Within DFT (PBEsol), rhombohedral MgCN2 (space group R-3m) (+1% equibiaxial strain in (0001)) is found to have a strain energy Es of 1.000 meV/atom and an avg. in-plane stress (+ = tension) of 1.678 GPa.

monoclinic GaCl (space group C2/m) was studied in HSE06+D3, where its theoretical band gap equals 1.33 eV.

Within DFT (r2SCAN), BaPt2As (space group I-42d) (-3% uniaxial strain along [110], other dimensions held) (remark: doubtful) is found to have a strain energy Es of 7.052 meV/atom.

Within optB88-vdW, tetragonal ZnMgTi2Sc4N2 (space group I4/mmm) is found to have a theoretical band gap of 0.00 eV.

monoclinic SnBaAs (space group P21/m) was studied in DFT (r2SCAN), where its D_calc equals 5.583 g/cm^3, its cell angle beta (conventional cell) equals 102.3 degrees and its mean bond length between the Sn site and its 2 nearest neighbours equals 3.106 angstrom.

Within PET-OMAD-S (machine-learned potential), tetragonal In3N2P (space group I-4m2) is found to have a formation energy of 0.03 eV/atom.

Within DFT (r2SCAN), tetragonal Co4Fe3Ge (space group P4/mmm) is found to have a formation energy of -0.22 eV/atom.

Within DFT (LDA), cubic ZnCa3O4 (space group Pm-3m) is found to have a theoretical band gap of 1.24 eV.

Within DFT (PBEsol), Ta4ON (space group I-4m2) is found to have a cell volume per atom of 13.0 Å³ per atom.

Within PBEsol+SOC, tetragonal CoLaP (space group I41md) is found to have a D(E) averaged from about 0.2 eV below to about 0.2 eV above EF of 1.033 states/eV per atom.

Within DFT (r2SCAN), tetragonal K2SeI4 (space group I4/mmm) is found to have a theoretical band gap of 1.64 eV.

Within MACE-MPA-0 (machine-learned potential), orthorhombic InMnNO (space group Pmc21) (remark: not the ground state) is found to have a B0 of 100 GPa.

tetragonal Al4Pd5Ag (space group P4/mmm) was studied in DFT (LDA), where its formation energy equals -0.80 eV/atom.

rhombohedral AlYSc2O6 (space group R-3) was studied in DFT (r2SCAN), where its isotropic shear modulus μ (Hill approximation) equals 86.77 GPa, its Young's modulus (Voigt–Reuss–Hill average) equals 220.6 GPa, its C11 equals 358.9 GPa, its C12 equals 132.2 GPa and its C13 equals 66.14 GPa.

Within TM, tetragonal AgRbCsCl7 (space group I-4m2) is found to have a me* of 0.43 mₑ.

tetragonal AlPt2CdBa (space group I-4m2) (using the BaCdPt2In cell parameters) was studied in hybrid DFT (HSE06), where its D(E) averaged from about 0.2 eV below to about 0.2 eV above EF equals 0.400 states/eV per atom.